Calculations on trigonal IrSr2Zn6 in P-3m1 with r2SCAN yield a states at the Fermi level of 0.40 per eV per atom.

Calculations on monoclinic MgO6VY2 in C2/m with r2SCAN+U yield an elastic constant (C11) of 262 GPa, an elastic constant (C12) of 84.7 GPa, an elastic constant (C13) of 130 GPa, an elastic constant (C22) of 283 GPa, an elastic constant (C23) of 103 GPa and an elastic constant (C33) of 299 GPa.

With r2SCAN, we obtain for orthorhombic AuLa in Pnma a plasma frequency of 2.71 eV, a rms Fermi velocity of 3.35 ×10⁵ m/s, a resistivity times mean free path of 25.2 ×10⁻¹⁶ Ω m², a lowest plasma frequency of 2.46 eV, a highest plasma frequency of 2.88 eV and a resistivity times mean free path along best axis of 21.8 ×10⁻¹⁶ Ω m².

With r2SCAN shifted to the HSE06 gap, we obtain for tetragonal AlF4HRb2 in P4/mmm a refractive index at long wavelengths of 1.42, an electronic permittivity of 2.02, a refractive index at 589 nm of 1.43, a birefringence at long wavelengths of 0.037, a birefringence at 589 nm of 0.040 and a Abbe number of 79.

Calculations on La3YAl4 in P4/mmm with r2SCAN yield a colour CIELAB (L*) of 82, a colour CIELAB (a*) of 4, a colour CIELAB (b*) of -4 and a colour CIELAB (C*) of 5.

With r2SCAN, we obtain for orthorhombic Mg3P2Pd7 in Cmmm a nearest neighbours (Pd–P) of 2.23 Å and a nearest neighbours (Mg–Pd) of 2.76 Å.

Calculations on monoclinic KSbSe3Zn in P2_1/m with r2SCAN+rVV10 yield an energy of formation of -0.79 eV/atom.

With r2SCAN, we obtain for Zr5Sb3O in P63/mcm a colour CIELAB (L*) of 76, a colour CIELAB (a*) of 6, a colour CIELAB (b*) of 6 and a colour CIELAB (C*) of 8.

With r2SCAN, we obtain for orthorhombic B4MnMo2W in Amm2 a sizes of spin moments (with spin-orbit coupling, Mn) of 2.63 μB and a net spin moment (with spin-orbit coupling) of 2.36 μB per formula unit.

With r2SCAN, we obtain for monoclinic Fe2Ga3La3 in C2/m a mean Bader basin volume (La) of 24.4 Å³, a mean Bader basin volume (Fe) of 17.2 Å³ and a mean Bader basin volume (Ga) of 25.5 Å³.

Calculations on KAgY2Br8 in P2/m with r2SCAN+rVV10 yield an energy of formation of -1.78 eV/atom.

Calculations on monoclinic K2PaSe4Sr in P2/m with r2SCAN+rVV10 yield a nearest neighbours (Pa–Se) of 2.84 Å, a nearest neighbours (Sr–Se) of 3.07 Å and a nearest neighbours (K–Se) of 3.23 Å.

With r2SCAN + spin-orbit coupling, we obtain for tetragonal AgF4Y in I4_1md a valence spin splitting of 1 meV and a conduction spin splitting of 0.00 meV.

With r2SCAN+rVV10, we obtain for cubic Cl6Cs2P in Fm-3m a nearest neighbours (P–Cl) of 2.29 Å and a nearest neighbours (Cs–Cl) of 3.57 Å.

With r2SCAN, we obtain for BaMnP2S8 in P-3 a field gradient Vzz (Ba) of 1.63 ×10²¹ V/m², a field gradient's asymmetry (Ba) of 0.00, a quadrupole coupling size (Ba) of 9.32 MHz, a highest NQR line (Ba) of 4.66 MHz, a field gradient Vzz (Mn) of -0.72 ×10²¹ V/m² and a field gradient's asymmetry (Mn) of 0.00.

Calculations on Li2O2 in Pnma with r2SCAN shifted to the HSE06 gap yield a refractive index at long wavelengths of 1.63, an electronic permittivity of 2.65, a refractive index at 589 nm of 1.64, a birefringence at long wavelengths of 0.347, a birefringence at 589 nm of 0.363 and a Abbe number of 64.

Calculations on orthorhombic GdPd2Th in Amm2 with r2SCAN yield a net moment of 1.88 μB/atom.

Calculations on orthorhombic AgAuHf4N2 in Amm2 with r2SCAN yield a volume of 15.5 Å³/atom.

Calculations on PdAu6In in P-6m2 with r2SCAN yield an electrons per atom (filled shells, In 5p) of 2.4 and a band centre from the Fermi level (filled shells, In 5p) of -4.38 eV.

Calculations on tetragonal CeP2Pd2 in I4/mmm with r2SCAN yield a nearest neighbours (P–P) of 2.24 Å, a nearest neighbours (Pd–P) of 2.49 Å and a nearest neighbours (Ce–P) of 3.13 Å.

With r2SCAN+rVV10 shifted to the HSE06 gap, we obtain for C10H14Cl3NO5 in P21 a refractive index at 589 nm (at 4° from c) of 1.61, a refractive index at 589 nm (nearly perpendicular to the bc plane) of 1.70 and a refractive index at 589 nm (along b) of 1.72.

With r2SCAN, we obtain for orthorhombic Ni3PtY4 in Pmm2 an absorption of a small sphere in water (400 to 700 nm) of 18 μm²/μm³ and an absorption of a small sphere in water (700 to 1350 nm) of 5.2 μm²/μm³.

With r2SCAN, we obtain for La2InGa4Al3 in P-4m2 a permittivity at 633 nm (ε1) of -4.5 and a permittivity at 633 nm (ε2) of 28.

With r2SCAN, we obtain for nalipoite (Li2NaO4P) a bulk over shear modulus of 1.69, a longitudinal sound speed of 6.82 km/s, a transverse sound speed of 3.92 km/s, a mean sound speed of 4.36 km/s, a Debye temperature of 593 K and a minimum lattice thermal conductivity of 1.7 W/(m K).